DFT results

ωB97X-D3(BJ) gives the gas-phase oxidative addition Rh(EtCp) + HF → RhH(EtCp)F a ΔS‡(298 K, 1 bar) relative to separated reactants on the singlet surface of -153.7 J/(mol K) and a vibrational zero-point component of Δ‡H on the singlet PES referenced to the separated reactants of -2.8 kJ/mol. rev-vdW-DF2 predicts that an ordered monolayer of the carboxylic acid C5H10O2 (R-COOH → RCOO* + ½ H2, R = butyl) on bare (0001)-oriented titanium surface (molecular coverage 4.49 nm⁻², 1 per periodic cell) (remark: r2SCAN+rVV10's magnetism here may be an artefact; a carboxylate has bent over, and binds through its carbon too; without spin, though the layer may be magnetic) has a number of tail bonds in the gauche conformation of 0 per cell, an avg. no. of bonds to substrate of 9 per molecule, a mean bonding distance between oxygen in the molecule and titanium in the surface of 2.12 Å and a mean bonding distance between carbon in the molecule and titanium in the surface of 2.39 Å. r²SCAN+rVV10//rev-vdW-DF2 predicts that the reaction Ir(Me-amd)(CO)2* → Ir(Me-amd)(CO)* + CO* on Ir(111) precovered with 11.2 Al per nm² (1.61 nm² cell, Me-amd: N,N'-dimethylacetamidinate) (remark: the same calculation in rev-vdW-DF2 missed its lab check on clean surfaces' barriers; the barrier may be far too high, as the path may not begin at the reactant's lowest pose; the surface itself rearranges; the search may have missed a lower arrangement of the layer; it binds differently on the clean surface) has a transition-state energy relative to that on the clean surface, both referenced to the gas phase of 1.25 eV. PBEsol on HSE06 geometries predicts that a substitutional scandium impurity at the hafnium site complexed with a substitutional indium impurity at the hafnium site in monoclinic hafnium dioxide in #14 (charge -1, spin 1/2, about C1 symmetry, nucleus: O with 2 Hf at 2.05 to 2.07 Å and 1 Sc at 2.15 Å, 2.4 Å from the atom with the most spin) (remark: a lower, rearranged state exists) has an isotropic hyperfine parameter a for ¹⁷O of -27.9 MHz, an anisotropic part b of the ¹⁷O hyperfine interaction (A∥ = a_iso + 2b) of -38.5 MHz, an eQV_zz/h at the ¹⁷O nucleus of -3.94 MHz and a Voronoi atomic spin population ρ of 0.250 electrons.